compound	space group	system	theory	remark	electron effective mass [electron masses]
MgBeSi2As2P2	C2	-	optB86b-vdW	-	0.39
ordered RbCl0.8I0.2	C2/m	-	r²SCAN	-	0.42
Y2Ba2O5	C2/m	-	GGA-PBEsol	-	0.68
AcFBrI	R3m	sheet, 3 monolayers	HSEsol	-	0.51
CaPS3	R-3	sheet, 4 monolayers	r2SCAN+D3(BJ)	-	0.63
Zn3Mg2STe4	R3m	-	GGA-PBEsol	-	0.12
Zr2PbBaO6	Imm2	-	GGA-PBEsol	-	0.58
GaAuAg2F6	C2/m	-	GGA-PBEsol	-	1.06
GaInSSe	P3m1	sheet, 4 monolayers	r2SCAN+D3(BJ)-ATM	-	0.19
Ga2TeSe	Pnma	sheet, 1 layer	LDA (VWN)	-	0.15
Y2Ba2Te3SeH2	Fmmm	-	SG4	-	0.37
PbO	P63mc	sheet, 2 monolayers	HSE	-	0.56
Sn2Pt2SSe7	Cm	-	r2SCAN+rVV10	-	0.46
Ba2SrLu4O9	R32	-	r²SCAN	-	0.52
CuAg3N4C4O4	P-1	-	rev-vdW-DF2	-	0.74
Tl2S2Te	Cmc21	-	GGA-PBEsol	doubtful: the gap is so narrow that the bands may be inverted	0.24
Y2Se2Te	Immm	-	GGA-PBEsol	-	0.35
K2TiBr4I2	C2/m	-	r²SCAN	doubtful	2.09
Hf2ZrS4Se2	C2	sheet, 1 layer	rVV10	doubtful	0.44
Cd2Zn3MgS4Se2	P1	-	GGA-PBEsol	-	0.15
Rb3K3Cd6As5P	P31m	-	HLE17	doubtful: the gap is so narrow that the bands may be inverted	0.03
AlPSiS	P3m1	sheet, 2 monolayers	PBEsol+D3(BJ)	-	0.72
LiN3	C2/m	-	r2SCAN+D3(BJ)	-	1.32
Cd5ZnS5Se	P2	-	r2SCAN+D3(BJ)-ATM	-	0.15